DFT results

r2SCAN+rVV10 run on freestanding (001)-oriented tetragonal Hf₀.₅Zr₀.₅O₂ (P42/nmc) thin film with a thickness of 8 cation layers, alternating Hf/Zr planes, 2 F substituting for each of 2 O per 26 Å² per side, indexed to a 3.6 × 3.6 × 5.2 Å cell (remark: not checked against measurements; it may have no barrier to the lower form; only metastable) finished: surface energy per unit area (mean of both faces, relative to the crystal and free HF and H2O at 0 K) = -0.86 J m-2, relative energy ΔE with the bulk m-phase (P21/c) and isolated HF and H₂O at 0 K as reference states = -78.3 meV per cation, reaction energy relative to the bare film per O replaced by 2 F, consuming HF and releasing H₂O (negative if favorable) = -2.055 eV, E − E_min (E_min: lowest energy found for this film) = 82 meV per cation, unsigned vacuum potential jump ΔV_vac between opposite faces = 0.04 eV, shift in bulk-based ionization potential from the bare-slab value (averaged over both surfaces) = 0.53 eV